Calculated properties

Within r²SCAN, the tin-magnesium pair (Sn_Hf–Mg_Hf) in m-HfO₂ (charge state 0) is found to have a net Bader charge of one hafnium atom located 4.4 Å from the centre of the defect of 2.65 e and a net Bader charge of one hafnium atom located 4.5 Å from the centre of the defect of 2.63 e.